crystal & symmetry & system & functional & remark & result \\
\hline
Cs2Cu2MgI3Br3 & P21/m & (001) surface & r2SCAN+rVV10 & - & surface energy per unit area 0.18 J m⁻² \\
tetragonal Pd2ZnAl & I4/mmm & (1 0 0) facet, slab: large & the study of adsorption in BEEF-vdW (on RPBE's structures) & - & BEEF-vdW error estimate for E_ads(H) 0.10 eV; σ(E_ads) of CO from the BEEF-vdW ensemble 0.13 eV; BEEF-vdW error estimate for the adsorption energy of H relative to that of CO 0.07 eV \\
orthorhombic MoRe2B & Cmcm & compare: mixture & LDA against the same mixture & - & E(compound) − E(competing-phase mixture) in DFT-LDA -15 meV per atom \\
rhombohedral Cu2Bi4Te & R-3m & - & r2SCAN+rVV10 & - & magnetic moment per atom 0.00 μB per atom \\
cubic Y2Ni2O7 & Fd-3m & - & HSE & - & calculated bandgap energy 1.82 eV \\
triclinic Cs6NaPb5Br18 & P-1 & (2 3 2) facet & r2SCAN+rVV10 & - & electron work function 6.31 eV \\
tetragonal LiAl5Te8 & P-42m & (0 0 1) facet & r²SCAN & may be polar & surface energy per unit area 0.34 J m⁻² \\
rhombohedral ScRhO3 & R32 & - & r²SCAN & - & B_0 218 GPa \\